r²SCAN+rVV10 gives a surface Al atom (bonded to 3 O, and to Cl of the adsorbate; 0.2 Å above the adsorbate-free surface's top heavy atom; one of 2 alike) beside intact adsorbed SiH2Cl2 on clean α-Al2O3(0001) (at a coverage of 0.73/nm²) (remark: at best metastable, as a reacted form is lower) an Al-O bond distance of 1.70 angstrom and an interatomic distance of the Al-Cl bond (substrate to adsorbate) of 2.57 angstrom.
r²SCAN+rVV10 predicts that an Al atom (bonded to O and 2 C, and to Ni of the surface) of intact adsorbed AlMe2(OiPr) on bare NiAl(110) (coverage 1.08 per nm²) has an Al-O bond distance of 1.86 angstrom, a shortest Al–C bond length of 1.97 angstrom, a maximum bond distance r_max(Al–C) of 1.98 angstrom, a bond length between adsorbate Al and surface Ni of 2.57 angstrom and a vertical position with respect to the top non-H surface atom prior to adsorption of 2.3 angstrom.